First-principles data

PBEsol on rescaled r2SCAN geometries gives a free-standing 2.26 nm thick (110) film of CuAl2 in No. 140 (21-atomic-layer slab with two Al-terminated surfaces, each cleaved 1.35 Å above the underlying Al layer) a Fermi-level DOS per atom of 0.392 states/(eV atom). PBEsol on rescaled r2SCAN geometries predicts that cleavage through a sheet of Sb on Si sites in the (111) plane of Si in No. 227 (Sb coverage 1.95 atoms nm⁻² or 1 per 4 primitive 1×1 cells, no net cell charge, cleavage through a 2.36 Å interlayer gap) (remark: not checked against measurements; may depend on the slab's thickness; less certain, as the guest may lift the face's reconstruction) has a change in relaxed work of separation per Sb atom (bulk-to-surface segregation energy, negative if embrittling) of -1.20 eV, a relative shift of the relaxed separation work from the pure-crystal value of -13.3 % and a relaxed work of separation W_sep (both surfaces combined) of 2.46 J/m2. HSE06//r2SCAN+rVV10 predicts that the reaction O(surface) + Cl2(g) → 2 Cl(surface) + 1/2 O2(g) on initially bare (110)-oriented rutile TiO2 after replacement of 0.9 × 10¹⁴ O atoms/cm² with 2 Cl per atom removed (lateral cell area of 1.15 nm²) (remark: not checked against measurements; a rebuilt layer, which a real surface needn't reach; sensitive to the slab's thickness) has a mean reaction energy between zero coverage and this coverage of -0.38 eV. r2SCAN+rVV10 gives Hf0.5Zr0.5O2 (polar orthorhombic, No. 29) doped with Ga and Ta on 3.12% and 3.12% of the cation sites respectively (stress-free, Hf15Zr15GaTaO64 SQS supercell, one configuration) an average volume per cation of 33.34 Å³ and a mean polar shift of the anions from ideal fluorite positions of 0.277 angstrom.